the gas-phase dissociative electron attachment e⁻ + Hthd → (CH3)3CC(OH)CHCO⁻ (rearranged) + tBu, parent molecule: 2,2,6,6-tetramethyl-3,5-heptanedione (enol)
functional: r2SCAN-D4//ωB97X-D3(BJ)
remark: not checked against measurements
minimum energy thermochemically required for the reaction at 0 K: 0.45 eV

the gas-phase dissociative electron attachment e⁻ + Te(OH)(OMe) → Te(OH) + OCH3⁻
functional: CCSD(T)//ωB97X-D3(BJ)
remark: not checked against measurements
minimum energy thermochemically required for the reaction at 0 K: 0.91 eV

GeH2Cl + Cl⁻ channel of DEA to gaseous GeH2Cl2
functional: ωB97M-V//ωB97X-D3(BJ)
remark: not checked against measurements
minimum energy thermochemically required for the reaction at 0 K: 0.48 eV

gas-phase ion-pair formation e⁻ + Si(NH2)(NMe2)3 → Si(NMe2)3⁺ + NH2⁻ + e⁻
functional: B2GP-PLYP-D3(BJ)//ωB97X-D3(BJ)
remark: not checked against measurements
minimum energy thermochemically required for the reaction at 0 K: 8.84 eV

gas-phase ion-pair formation e⁻ + InMe(NH2) → InMe⁺ + NH2⁻ + e⁻
functional: CCSD(T)//ωB97X-D3(BJ)
remark: not checked against measurements
minimum energy thermochemically required for the reaction at 0 K: 8.29 eV

the gas-phase dissociative electron attachment e⁻ + SnCl3(OH) → SnCl3 + OH⁻
functional: r2SCAN-D4//ωB97X-D3(BJ)
remark: not checked against measurements
minimum energy thermochemically required for the reaction at 0 K: 1.82 eV

electron-induced dipolar dissociation of gaseous GeOI2 into O⁻ and GeI2⁺
functional: CCSD(T)//ωB97X-D3(BJ)
remark: not checked against measurements
minimum energy thermochemically required for the reaction at 0 K: 11.21 eV

electron-induced dipolar dissociation of gaseous TaI3 into I⁻ and TaI2⁺
functional: ωB97M-V//ωB97X-D3(BJ)
remark: not checked against measurements; a ground state's spin is unsure
minimum energy thermochemically required for the reaction at 0 K: 7.77 eV